Computed values

[PBEsol] KS (space group P-62m): CBM effective mass = 0.48 m_0
[r2SCAN] Mg3Zn5CdSe9 (space group P31m): CBM effective mass = 0.14 m_0
[r2SCAN] KNaTa2O6 (space group P4/mmm): CBM effective mass = 0.42 m_0
[rVV10] CoS2O6F2 (space group P-3): CBM effective mass = 7.97 m_0